Relaxed structures from a DFT study of Zn on Ga's site at the Ga core of the 90° Shockley partial in GaSb (F-43m)

They can include metastable forms and reference structures, such as a clean host or a free molecule. Learned potentials proposed many of the starting structures, and made any amorphous part.

The defect in the dipole's cell (Ga287Sb288Zn, charge -1), relaxed in r2SCAN:
576
Lattice="21.2393 -21.3152 0.0118 23.7565 21.3152 -0.032 0 0 17.3492" pbc="T T T"
Sb 22.123 -18.211 0.013
Ga 24.599 -17.309 0.012
Sb 24.489 -14.652 0.007
Sb 16.976 -14.638 0.01
Ga 19.487 -13.75 0.013
Ga 26.956 -13.718 0.003
Sb 11.882 -11.093 0.021
Sb 19.446 -11.088 0.01
Sb 26.92 -11.076 -0.001
Ga 21.955 -10.206 0.006
Sb 29.427 -7.564 -0.005
Sb 21.985 -7.545 0.007
Ga 24.492 -6.654 0.003
Ga 31.918 -6.702 0.016
Ga 16.981 -6.645 0
Sb 31.966 -4.051 0.015
Sb 17.102 -3.984 -0.003
Sb 24.61 -3.993 0.002
Ga 4.151 -3.118 0.047
Ga 19.651 -3.109 0.001
Ga 27.12 -3.095 -0.006
Sb 20.007 -0.461 0.002
Ga 1.243 0.444 0.037
Sb 22.85 3.105 -0.003
Sb 38.352 3.063 0.005
Sb 15.511 3.227 -0.001
Ga 25.374 4.014 -0.004
Ga 40.85 4.018 -0.01
Ga 17.987 4.051 0.001
Sb 33.098 6.609 0.023
Sb 18.062 6.684 0.004
Sb 25.498 6.67 -0.002
Ga 35.63 7.528 -0.006
Ga 20.545 7.564 -0.003
Ga 28.02 7.555 0.002
Sb 13.123 10.18 -0.018
Sb 20.572 10.21 0.001
Sb 28.064 10.216 -0.001
Ga 15.606 11.044 0.025
Ga 23.058 11.109 -0.008
Ga 30.581 11.114 0.012
Sb 23.023 13.764 -0.011
Sb 30.561 13.78 0.004
Ga 18.053 14.573 -0.015
Ga 25.515 14.659 -0.01
Sb 25.406 17.315 -0.023
Ga 20.403 18.182 -0.017
Sb 9.205 -3.952 0.052
Sb 3.78 -0.454 0.113
Ga 8.581 0.42 0.111
Ga 33.073 3.916 0.069
Sb 15.582 13.681 0.066
Ga 34.466 -3.261 0.187
Ga 14.936 0.667 0.343
Sb 34.985 -0.682 0.693
Ga 12.644 0.643 1.34
Sb 37.623 -0.655 1.92
Sb 13.217 -3.856 2.005
Sb 11.871 3.143 2.024
Sb 30.626 -11.099 2.144
Ga 13.166 -6.543 2.094
Ga 15.843 -3.052 2.143
Sb 31.103 -0.495 2.121
Ga 26.276 0.464 2.093
Ga 42.518 0.47 2.14
Ga 7.029 4.052 2.122
Ga 14.279 4.138 2.133
Ga 9.415 7.588 2.096
Sb 21.653 17.288 2.15
Ga 24.123 18.191 2.148
Sb 18.391 -18.193 2.179
Ga 20.884 -17.296 2.182
Sb 20.755 -14.643 2.177
Sb 28.188 -14.623 2.152
Ga 15.66 -13.793 2.18
Ga 23.248 -13.757 2.173
Sb 15.652 -11.105 2.171
Sb 23.203 -11.101 2.171
Ga 33.125 -10.289 2.159
Ga 18.177 -10.207 2.181
Ga 25.691 -10.202 2.171
Ga 10.624 -10.147 2.192
Sb 33.113 -7.662 2.164
Sb 25.715 -7.55 2.17
Sb 10.628 -7.455 2.176
Sb 18.212 -7.534 2.187
Ga 20.74 -6.658 2.178
Ga 28.209 -6.672 2.161
Sb 5.491 -3.95 2.193
Sb 20.865 -3.994 2.184
Sb 28.303 -4.015 2.162
Ga 38.004 -3.27 2.167
Ga 30.797 -3.153 2.186
Ga 23.39 -3.092 2.168
Zn 7.97 -3.027 2.229
Sb 16.405 -0.436 2.244
Sb 23.726 -0.442 2.151
Ga 18.895 0.443 2.202
Sb 4.59 3.103 2.17
Sb 19.142 3.099 2.172
Sb 26.634 3.11 2.152
Ga 36.937 3.862 2.167
Ga 21.637 3.999 2.169
Ga 29.205 3.974 2.16
Sb 29.295 6.648 2.162
Sb 36.886 6.571 2.156
Sb 21.758 6.654 2.166
Sb 14.348 6.75 2.168
Ga 31.84 7.516 2.205
Ga 16.841 7.556 2.174
Ga 24.255 7.562 2.166
Sb 16.852 10.19 2.188
Sb 24.3 10.219 2.165
Sb 31.869 10.209 2.177
Ga 19.327 11.086 2.17
Ga 26.803 11.119 2.164
Sb 19.29 13.733 2.169
Sb 26.787 13.775 2.16
Ga 21.764 14.636 2.16
Ga 29.283 14.717 2.165
Sb 23.777 20.852 2.159
Ga 35.588 -6.816 2.276
Ga 5.115 0.466 2.254
Sb 34.288 3.012 2.291
Sb 35.561 -4.185 2.375
Sb 7.659 -0.4 2.423
Ga 33.549 0.447 2.609
Sb 12.66 -0.397 3.873
Ga 12.05 -2.997 4.238
Sb 41.23 -0.465 4.245
Ga 29.871 0.452 4.242
Ga 38.657 0.452 4.202
Ga 10.67 4.107 4.222
Sb 10.655 6.736 4.249
Sb 16.973 -14.652 4.342
Sb 24.482 -14.655 4.345
Ga 19.486 -13.762 4.343
Ga 26.96 -13.767 4.335
Sb 19.449 -11.101 4.342
Sb 26.907 -11.121 4.335
Ga 29.388 -10.253 4.319
Ga 14.394 -10.155 4.329
Ga 21.957 -10.216 4.34
Sb 21.99 -7.556 4.339
Sb 29.381 -7.62 4.329
Sb 14.409 -7.463 4.301
Ga 31.881 -6.849 4.333
Ga 24.491 -6.656 4.336
Sb 31.881 -4.232 4.33
Sb 24.609 -3.999 4.331
Sb 9.411 -3.776 4.323
Ga 4.12 -3.132 4.319
Ga 19.617 -3.086 4.348
Ga 27.113 -3.105 4.327
Sb 3.761 -0.465 4.341
Sb 27.383 -0.451 4.303
Ga 1.26 0.454 4.328
Sb 15.43 3.092 4.277
Sb 22.865 3.106 4.333
Sb 38.321 3.095 4.32
Sb 8.202 3.241 4.33
Ga 17.914 3.979 4.334
Ga 25.391 4.01 4.324
Ga 40.846 4.004 4.307
Sb 18.031 6.634 4.341
Sb 25.514 6.674 4.327
Ga 20.519 7.53 4.333
Ga 35.631 7.513 4.335
Ga 13.127 7.598 4.335
Ga 28.038 7.57 4.326
Sb 13.118 10.221 4.34
Sb 20.557 10.182 4.333
Sb 28.091 10.242 4.325
Ga 23.043 11.093 4.333
Ga 30.613 11.164 4.334
Sb 23.011 13.748 4.33
Sb 30.628 13.85 4.317
Ga 18.053 14.596 4.347
Ga 25.501 14.644 4.322
Sb 25.385 17.299 4.322
Ga 20.411 18.199 4.314
Sb 22.132 -18.206 4.35
Ga 24.607 -17.304 4.351
Sb 11.882 -11.104 4.352
Ga 16.955 -6.607 4.353
Ga 9.401 -6.465 4.364
Sb 39.217 -4.071 4.362
Sb 17.045 -3.935 4.363
Sb 19.987 -0.44 4.422
Ga 15.139 0.419 4.391
Ga 22.535 0.455 4.359
Sb 30.433 3.067 4.357
Sb 33.092 6.598 4.405
Ga 15.618 11.031 4.366
Sb 15.603 13.658 4.407
Ga 34.291 -3.288 4.541
Ga 33.056 3.903 4.466
Ga 8.764 0.668 4.649
Sb 33.803 -0.694 5.064
Ga 11.042 0.646 5.673
Sb 31.152 -0.667 6.261
Sb 37.666 -0.504 6.434
Ga 42.497 0.454 6.42
Sb 11.814 3.131 6.368
Ga 9.426 7.571 6.439
Sb 18.363 -18.206 6.513
Ga 20.863 -17.311 6.516
Sb 20.742 -14.654 6.517
Sb 28.185 -14.61 6.523
Ga 23.238 -13.768 6.516
Ga 15.707 -13.742 6.51
Sb 15.677 -11.072 6.493
Sb 23.191 -11.111 6.513
Sb 30.63 -11.106 6.486
Ga 33.116 -10.254 6.521
Ga 10.628 -10.165 6.525
Ga 18.198 -10.197 6.508
Ga 25.68 -10.22 6.502
Sb 25.697 -7.57 6.506
Sb 33.108 -7.627 6.53
Sb 10.637 -7.475 6.52
Sb 18.232 -7.535 6.502
Ga 20.755 -6.657 6.506
Ga 28.19 -6.71 6.5
Ga 13.17 -6.553 6.495
Sb 28.253 -4.066 6.503
Sb 5.443 -3.992 6.493
Sb 20.879 -3.999 6.501
Sb 13.226 -3.863 6.481
Ga 30.743 -3.269 6.478
Ga 37.962 -3.169 6.51
Ga 7.958 -3.061 6.479
Ga 23.405 -3.099 6.502
Sb 23.751 -0.45 6.515
Ga 4.863 0.439 6.548
Ga 26.258 0.481 6.494
Sb 4.597 3.106 6.508
Sb 19.121 3.09 6.506
Sb 26.615 3.124 6.503
Ga 14.296 3.998 6.461
Ga 21.63 3.988 6.498
Ga 29.166 4.011 6.496
Ga 37.043 3.99 6.526
Ga 7.039 4.071 6.524
Sb 14.326 6.649 6.482
Sb 21.754 6.649 6.501
Sb 29.28 6.674 6.504
Sb 36.953 6.658 6.501
Ga 16.811 7.521 6.51
Ga 24.257 7.55 6.496
Ga 31.818 7.553 6.54
Sb 16.84 10.164 6.532
Sb 24.302 10.209 6.497
Sb 31.861 10.232 6.511
Ga 19.322 11.057 6.503
Ga 26.808 11.104 6.494
Sb 19.298 13.703 6.5
Sb 26.781 13.764 6.488
Ga 21.762 14.642 6.496
Ga 29.289 14.665 6.481
Sb 21.654 17.301 6.49
Ga 24.127 18.203 6.486
Sb 23.804 20.867 6.462
Ga 35.595 -6.804 6.58
Sb 35.567 -4.173 6.648
Ga 15.811 -3.011 6.56
Sb 7.345 -0.44 6.598
Ga 18.67 0.449 6.582
Sb 34.521 3.064 6.635
Sb 16.069 -0.35 6.737
Ga 35.239 0.492 6.944
Sb 11.067 -0.414 8.191
Ga 11.711 -3.008 8.546
Ga 30.135 0.454 8.544
Sb 14.449 -7.517 8.639
Sb 27.55 -0.454 8.595
Sb 41.387 -0.468 8.626
Ga 38.905 0.435 8.555
Sb 30.471 3.096 8.636
Ga 10.683 4.08 8.555
Sb 10.644 6.708 8.607
Ga 13.128 7.55 8.647
Sb 22.123 -18.211 8.687
Ga 24.6 -17.316 8.684
Sb 24.49 -14.657 8.683
Sb 16.977 -14.639 8.684
Ga 19.488 -13.751 8.688
Ga 26.954 -13.718 8.679
Sb 11.885 -11.098 8.695
Sb 19.447 -11.089 8.684
Sb 26.919 -11.076 8.676
Ga 14.409 -10.193 8.668
Ga 21.956 -10.206 8.682
Ga 29.411 -10.21 8.654
Sb 29.426 -7.564 8.67
Sb 21.986 -7.546 8.682
Ga 24.493 -6.654 8.677
Ga 31.917 -6.703 8.691
Ga 9.31 -6.618 8.688
Ga 16.986 -6.647 8.676
Sb 31.965 -4.051 8.69
Sb 39.206 -4.102 8.655
Sb 9.212 -3.955 8.69
Sb 17.11 -3.986 8.671
Sb 24.611 -3.993 8.676
Ga 4.162 -3.106 8.681
Ga 19.658 -3.108 8.676
Ga 27.121 -3.095 8.668
Sb 20.009 -0.46 8.676
Ga 1.235 0.444 8.708
Ga 8.593 0.42 8.746
Ga 22.52 0.458 8.659
Sb 8.265 3.103 8.658
Sb 22.851 3.105 8.671
Sb 38.353 3.062 8.68
Sb 15.512 3.23 8.672
Ga 33.073 3.915 8.743
Ga 25.375 4.014 8.671
Ga 40.85 4.017 8.664
Ga 17.989 4.052 8.675
Sb 33.098 6.608 8.697
Sb 18.063 6.686 8.679
Sb 25.498 6.671 8.672
Ga 35.631 7.524 8.669
Ga 20.547 7.565 8.671
Ga 28.021 7.554 8.676
Sb 13.123 10.179 8.657
Sb 20.574 10.211 8.676
Sb 28.064 10.217 8.671
Ga 15.606 11.043 8.699
Ga 23.061 11.111 8.666
Ga 30.583 11.106 8.684
Sb 15.582 13.68 8.741
Sb 23.026 13.766 8.664
Sb 30.558 13.773 8.665
Ga 18.053 14.573 8.66
Ga 25.52 14.659 8.659
Sb 25.416 17.316 8.653
Ga 20.402 18.181 8.659
Sb 3.778 -0.45 8.77
Ga 34.465 -3.261 8.862
Ga 14.943 0.669 9.015
Sb 34.984 -0.682 9.367
Ga 12.651 0.653 10.01
Sb 37.622 -0.655 10.594
Sb 13.229 -3.86 10.674
Sb 11.873 3.148 10.696
Sb 28.188 -14.626 10.828
Ga 23.249 -13.759 10.849
Sb 15.655 -11.108 10.845
Sb 23.203 -11.102 10.846
Sb 30.625 -11.102 10.819
Ga 33.124 -10.29 10.834
Ga 25.69 -10.201 10.847
Sb 33.112 -7.664 10.839
Sb 25.715 -7.55 10.845
Ga 28.209 -6.672 10.836
Ga 13.176 -6.548 10.768
Sb 28.303 -4.016 10.837
Ga 38.002 -3.27 10.842
Ga 23.394 -3.092 10.842
Ga 15.857 -3.049 10.816
Sb 31.102 -0.496 10.796
Sb 23.727 -0.442 10.826
Ga 26.277 0.464 10.768
Ga 42.517 0.47 10.814
Sb 4.596 3.095 10.845
Sb 19.144 3.101 10.846
Sb 26.634 3.11 10.826
Ga 36.937 3.859 10.842
Ga 7.032 4.048 10.797
Ga 21.64 4.001 10.843
Ga 29.205 3.973 10.834
Ga 14.283 4.141 10.807
Sb 29.295 6.647 10.836
Sb 36.888 6.566 10.83
Sb 21.761 6.657 10.841
Sb 14.348 6.752 10.842
Ga 9.415 7.584 10.771
Ga 16.842 7.558 10.849
Ga 24.259 7.565 10.841
Sb 24.304 10.224 10.839
Ga 19.328 11.087 10.845
Ga 26.81 11.121 10.838
Sb 19.291 13.733 10.843
Sb 26.791 13.783 10.834
Ga 21.765 14.636 10.834
Ga 29.302 14.686 10.841
Sb 21.656 17.289 10.824
Ga 24.128 18.192 10.821
Sb 23.778 20.851 10.834
Sb 18.391 -18.194 10.854
Ga 20.883 -17.297 10.857
Sb 20.755 -14.644 10.852
Ga 15.661 -13.796 10.854
Ga 10.627 -10.16 10.867
Ga 18.179 -10.209 10.855
Sb 10.637 -7.465 10.853
Sb 18.216 -7.536 10.861
Ga 20.742 -6.658 10.853
Sb 5.46 -3.966 10.869
Sb 20.869 -3.994 10.859
Ga 30.797 -3.154 10.861
Ga 7.973 -3.027 10.903
Sb 16.409 -0.433 10.918
Ga 5.086 0.448 10.926
Ga 18.899 0.445 10.877
Ga 31.841 7.511 10.879
Sb 16.853 10.19 10.863
Sb 31.869 10.205 10.852
Ga 35.586 -6.817 10.95
Sb 35.559 -4.186 11.05
Sb 34.288 3.011 10.966
Sb 7.678 -0.362 11.09
Ga 33.549 0.446 11.284
Sb 12.661 -0.383 12.547
Ga 12.078 -2.982 12.899
Sb 41.23 -0.465 12.92
Ga 29.871 0.451 12.917
Ga 38.657 0.451 12.877
Ga 10.669 4.098 12.897
Sb 10.652 6.729 12.925
Sb 22.131 -18.207 13.025
Ga 24.609 -17.311 13.029
Sb 16.973 -14.653 13.017
Sb 24.483 -14.66 13.018
Ga 19.486 -13.763 13.018
Ga 26.959 -13.768 13.011
Sb 11.886 -11.111 13.026
Sb 19.45 -11.102 13.017
Sb 26.906 -11.122 13.01
Ga 29.388 -10.254 12.994
Ga 14.397 -10.159 13.003
Ga 21.958 -10.216 13.014
Sb 21.991 -7.557 13.014
Sb 29.381 -7.621 13.004
Sb 14.414 -7.466 12.976
Ga 31.88 -6.85 13.008
Ga 24.491 -6.655 13.011
Ga 16.96 -6.609 13.027
Ga 9.395 -6.497 13.032
Sb 31.88 -4.232 13.005
Sb 39.216 -4.072 13.035
Sb 24.61 -3.999 13.007
Sb 17.051 -3.936 13.036
Sb 9.413 -3.788 13.032
Ga 4.126 -3.122 13.034
Ga 19.622 -3.086 13.022
Ga 27.113 -3.105 13.002
Sb 3.762 -0.462 13.031
Sb 27.383 -0.451 12.978
Ga 1.254 0.453 13.004
Ga 22.536 0.455 13.034
Sb 15.431 3.095 12.952
Sb 22.865 3.106 13.008
Sb 30.433 3.067 13.032
Sb 38.321 3.095 12.995
Sb 8.202 3.221 13.002
Ga 17.916 3.98 13.009
Ga 25.391 4.01 12.998
Ga 40.846 4.003 12.982
Sb 18.032 6.635 13.015
Sb 25.514 6.674 13.002
Ga 20.52 7.531 13.008
Ga 35.632 7.507 13.008
Ga 13.124 7.594 13.01
Ga 28.038 7.568 13.001
Sb 13.116 10.218 13.015
Sb 20.559 10.184 13.007
Sb 28.089 10.24 13.002
Ga 15.616 11.029 13.04
Ga 23.045 11.094 13.009
Ga 30.614 11.152 13.012
Sb 23.013 13.75 13.004
Sb 30.623 13.839 13.005
Ga 18.053 14.595 13.021
Ga 25.505 14.643 13.002
Sb 25.391 17.298 12.994
Ga 20.41 18.198 12.987
Sb 19.988 -0.439 13.097
Ga 15.146 0.422 13.066
Ga 33.056 3.901 13.141
Sb 33.092 6.597 13.08
Sb 15.602 13.657 13.081
Ga 34.29 -3.288 13.216
Ga 8.783 0.652 13.374
Sb 33.802 -0.694 13.739
Ga 11.066 0.639 14.382
Sb 31.152 -0.667 14.936
Sb 11.814 3.133 15.047
Sb 37.666 -0.504 15.109
Ga 42.498 0.454 15.095
Ga 14.297 3.998 15.138
Ga 9.426 7.569 15.115
Sb 23.804 20.867 15.141
Sb 18.363 -18.206 15.188
Ga 20.863 -17.311 15.193
Sb 20.742 -14.654 15.192
Sb 28.186 -14.613 15.195
Ga 23.239 -13.769 15.189
Ga 15.707 -13.742 15.185
Sb 15.676 -11.072 15.169
Sb 23.191 -11.112 15.186
Sb 30.63 -11.107 15.16
Ga 33.116 -10.254 15.195
Ga 10.628 -10.168 15.192
Ga 18.198 -10.197 15.183
Ga 25.68 -10.219 15.177
Sb 25.697 -7.569 15.181
Sb 33.108 -7.627 15.204
Sb 10.639 -7.479 15.194
Sb 18.231 -7.534 15.178
Ga 20.755 -6.657 15.181
Ga 28.19 -6.709 15.175
Ga 13.17 -6.553 15.164
Sb 28.253 -4.066 15.178
Sb 5.437 -3.996 15.196
Sb 20.879 -3.999 15.177
Sb 13.223 -3.863 15.153
Ga 30.742 -3.269 15.153
Ga 37.962 -3.169 15.184
Ga 7.952 -3.071 15.206
Ga 23.404 -3.098 15.177
Ga 15.811 -3.01 15.227
Sb 23.751 -0.45 15.191
Ga 4.863 0.438 15.242
Ga 26.258 0.481 15.168
Sb 4.598 3.105 15.188
Sb 19.12 3.09 15.182
Sb 26.615 3.124 15.178
Ga 21.63 3.988 15.173
Ga 29.166 4.011 15.171
Ga 37.043 3.99 15.201
Ga 7.042 4.066 15.199
Sb 14.326 6.648 15.158
Sb 21.754 6.648 15.176
Sb 29.28 6.673 15.18
Sb 36.953 6.658 15.177
Ga 16.811 7.521 15.184
Ga 24.257 7.549 15.171
Ga 31.818 7.552 15.216
Sb 16.84 10.163 15.206
Sb 24.301 10.208 15.173
Sb 31.861 10.231 15.191
Ga 19.322 11.057 15.177
Ga 26.806 11.102 15.172
Sb 19.298 13.703 15.174
Sb 26.779 13.762 15.169
Ga 21.762 14.642 15.17
Ga 29.287 14.662 15.173
Sb 21.654 17.3 15.16
Ga 24.126 18.203 15.162
Ga 35.595 -6.804 15.254
Sb 35.567 -4.173 15.322
Sb 7.342 -0.448 15.301
Ga 18.669 0.448 15.257
Sb 34.521 3.064 15.31
Sb 16.068 -0.349 15.413
Ga 35.239 0.492 15.619
Sb 11.053 -0.429 16.884
Ga 11.689 -3.033 17.211
Ga 38.905 0.436 17.229
Ga 30.135 0.454 17.218
Ga 10.679 4.081 17.234
Ga 14.406 -10.189 17.342
Ga 29.412 -10.209 17.328
Sb 14.444 -7.513 17.315
Ga 9.313 -6.594 17.349
Sb 39.207 -4.101 17.328
Sb 27.55 -0.454 17.27
Sb 41.387 -0.467 17.301
Ga 22.519 0.458 17.333
Sb 8.264 3.104 17.333
Sb 30.471 3.096 17.311
Sb 10.646 6.71 17.283
Ga 13.129 7.551 17.323
